{"formula": "CaAsS₃", "sg": "No. 14", "xc": "r2SCAN+rVV10", "hole polaron level above the VBM [eV]": 0.67, "hole self-trapping energy [eV]": 0.23}